Computed values

ferroelectric orthorhombic HfO2, pair made of a Ta dopant on a Hf site and an Y dopant on a Hf site, charge +1, spin 1/2, about C1 symmetry, nucleus: Hf with 7 O at 2.05 to 2.21 Å, 2.15 Å from the atom with the most spin | PBEsol on HSE06 geometries (remark: the electron may be partly the host's own) | Voronoi spin population of the atom: -0.011 electrons